Q: What does DFT-PBEsol give for CoGe2 [I4/mcm, tetragonal]?
A: The average volume per atom is 13.5 Å3/atom.